DFT results

strontium dialuminate [No. 15], In replacing Sr (InSr), 1 out of 4 by hybrid DFT (HSE06) → theoretical energy of the lowest unoccupied state relative to the highest occupied state 1.152 eV, total spin moment per cell 1 μ_B, largest local magnetic moment (spin contribution) 0.334 μ_B
Au [Fm-3m] by DFT (r2SCAN) → cell parameter a 4.123 Å [measured: a = 4.079 Å (cubic, 300 K)]